At the r²SCAN-D4//ωB97X-D3(BJ) level, gaseous As(NEtMe)2(OH) (name: bis(ethylmethylamino)(hydroxy)arsine) (remark: not checked against measurements; the ion is at best metastable) shows an EA_ad of -0.44 eV and a vertical electron detachment energy of the anion of 1.07 eV. According to ωB97M-V//ωB97X-D3(BJ), gaseous BCl(hfac) (name: chloro(hexafluoroacetylacetonato)boron) (remark: not checked against measurements) has an EA_ad of 2.14 eV. According to ωB97M-V//ωB97X-D3(BJ), gaseous YCl(NHtBu) (name: (tert-butylamido)chloroyttrium) (remark: not checked against measurements) has an EA_ad of 1.13 eV. At the B2GP-PLYP-D3(BJ)//ωB97X-D3(BJ) level, gaseous Ni(CO)3 (name: tricarbonylnickel) (remark: this method's mean absolute error is over its lab check's limit; spin-contaminated) shows an EA_ad of 0.88 eV. At the ωB97M-V//ωB97X-D3(BJ) level, gaseous Mo(MeCp)2 (name: bis(methylcyclopentadienyl)molybdenum) shows an EA_ad of 0.38 eV. According to CCSD(T)//ωB97X-D3(BJ), gaseous NbO (name: niobium monoxide) has an EA_ad of 1.26 eV. According to ωB97M-V//ωB97X-D3(BJ), gaseous Sb(OiPr)2 (name: diisopropoxoantimony) (remark: not checked against measurements) has an EA_ad of 1.29 eV. According to ωB97M-V//ωB97X-D3(BJ), gaseous Mn(CO)2(OH2) (name: aquadicarbonylmanganese) (remark: not checked against measurements; spin-contaminated; a ground state's spin is unsure) has an adiabatic electron affinity (optimised anion fragmented but still loosely held together) of 0.65 eV. At the r²SCAN-D4//ωB97X-D3(BJ) level, gaseous IrF2 (name: iridium difluoride) (remark: not checked against measurements; this method's vertical and adiabatic electronic energies are in an impossible order, so at least one is poor) shows an EA_ad of 2.80 eV. According to ωB97M-V//ωB97X-D3(BJ), gaseous Y(NEtMe)(OH) (name: (ethylmethylamido)(hydroxo)yttrium) (remark: not checked against measurements) has an EA_ad of 0.74 eV. According to B2GP-PLYP-D3(BJ)//ωB97X-D3(BJ), gaseous BMe2(CH2Ph) (name: (benzyl)dimethylborane) (remark: not checked against measurements; the ion is at best metastable) has an adiabatic electron affinity (rearranged anion) of -0.57 eV and a vertical detachment energy of the isomerized anion of 0.39 eV. At the r²SCAN-D4//ωB97X-D3(BJ) level, gaseous Mo(PMe3) (name: (trimethylphosphine)molybdenum) (remark: not checked against measurements; a ground state's spin is unsure) shows an adiabatic electron affinity (optimised anion fragmented but still loosely held together) of 0.08 eV. According to ωB97M-V//ωB97X-D3(BJ), gaseous NbF4(OMe2) (name: (dimethyl ether)tetrafluoroniobium) (remark: not checked against measurements) has an adiabatic electron affinity (optimised anion fragmented but still loosely held together) of 0.99 eV. According to r²SCAN-D4//ωB97X-D3(BJ), gaseous Ru(PMe3) (name: (trimethylphosphine)ruthenium) (remark: not checked against measurements; this method's vertical and adiabatic electronic energies are in an impossible order, so at least one is poor) has an EA_ad of 0.78 eV and a vertical electron detachment energy of the anion of 0.53 eV. According to B2GP-PLYP-D3(BJ)//ωB97X-D3(BJ), gaseous CuO (name: copper monoxide) (remark: this method's mean absolute error is over its lab check's limit) has an EA_ad of 1.99 eV. According to ωB97M-V//ωB97X-D3(BJ), gaseous LaCl2(py) (name: dichloro(pyridine)lanthanum) (remark: not checked against measurements) has an EA_ad of 1.88 eV. At the ωB97M-V//ωB97X-D3(BJ) level, gaseous SnH2(hmds) (name: (bis(trimethylsilyl)amido)dihydridotin) (remark: not checked against measurements) shows an EA_ad of 2.32 eV. At the r²SCAN-D4//ωB97X-D3(BJ) level, gaseous Zr(NHtBu)(OMe)3 (name: (tert-butylamido)trimethoxozirconium) (remark: not checked against measurements; the ion is at best metastable) shows an EA_ad of -0.30 eV and a vertical electron detachment energy of the anion of 0.60 eV. According to ωB97M-V//ωB97X-D3(BJ), gaseous AgBr (name: silver monobromide) has an EA_ad of 1.44 eV. At the ωB97M-V//ωB97X-D3(BJ) level, gaseous As(OtBu)2 (name: bis(tert-butoxo)arsenic) (remark: not checked against measurements) shows an EA_ad of 1.04 eV. At the r²SCAN-D4//ωB97X-D3(BJ) level, gaseous Mo(NtBu) (name: (tert-butylimido)molybdenum) (remark: not checked against measurements; a ground state's spin is unsure; this method's vertical and adiabatic electronic energies are in an impossible order, so at least one is poor) shows an EA_ad of 1.02 eV. According to ωB97M-V//ωB97X-D3(BJ), gaseous Mn(CO)2(CNMe) (name: dicarbonyl(methyl isocyanide)manganese) (remark: not checked against measurements; spin-contaminated) has an EA_ad of 1.00 eV. According to CCSD(T)//ωB97X-D3(BJ), gaseous C2F5CH=CH2 (name: 3,3,4,4,4-pentafluoro-1-butene) (remark: not checked against measurements; the ion is at best metastable; a dipole-bound anion wouldn't show in this basis) has an adiabatic electron affinity EA_ad (pronounced bond stretching in the anion) of -0.30 eV. According to ωB97M-V//ωB97X-D3(BJ), gaseous Y(NEtMe)2 (name: bis(ethylmethylamido)yttrium) (remark: not checked against measurements) has an EA_ad of 0.74 eV. According to r²SCAN-D4//ωB97X-D3(BJ), gaseous ZrPh(OMe)3 (name: trimethoxo(phenyl)zirconium) (remark: not checked against measurements; the ion is at best metastable) has an EA_ad of 0.01 eV and a vertical electron detachment energy of the anion of 0.88 eV. At the CCSD(T)//ωB97X-D3(BJ) level, gaseous In(NMe3) (name: (trimethylamine)indium) (remark: not checked against measurements) shows an adiabatic electron affinity (optimised anion fragmented but still loosely held together) of 0.04 eV and an anion VDE (anion is a weakly bound complex of fragments) of 0.40 eV. At the CCSD(T)//ωB97X-D3(BJ) level, gaseous Zr(NH2)3(NMe2) (name: triamido(dimethylamido)zirconium) (remark: not checked against measurements; more diffuse functions might bind the anion more; the ion is at best metastable) shows an EA_ad of -0.48 eV and a vertical electron detachment energy of the anion of 0.17 eV. At the PBE0-D3(BJ)//ωB97X-D3(BJ) level, gaseous Ni(CO)3(py) (name: tricarbonyl(pyridine)nickel) (remark: not checked against measurements) shows an adiabatic electron affinity (optimised anion fragmented but still loosely held together) of 0.82 eV and an anion VDE (anion is a weakly bound complex of fragments) of 1.60 eV. At the r²SCAN-D4//ωB97X-D3(BJ) level, gaseous SbH(NEtMe)2 (name: bis(ethylmethylamido)hydridoantimony) (remark: not checked against measurements; the ion is at best metastable) shows an EA_ad of 0.25 eV and a vertical electron detachment energy of the anion of 1.21 eV. At the CCSD(T)//ωB97X-D3(BJ) level, gaseous SnMe3(OMe) (name: methoxotrimethyltin) (remark: not checked against measurements; the ion is at best metastable) shows an EA_ad of -0.35 eV and a vertical electron detachment energy of the anion of 1.27 eV. At the r²SCAN-D4//ωB97X-D3(BJ) level, gaseous VO (name: vanadium monoxide) shows an EA_ad of 0.85 eV. At the r²SCAN-D4//ωB97X-D3(BJ) level, gaseous Cr(CO)6 (name: hexacarbonylchromium) shows an EA_ad of 0.81 eV.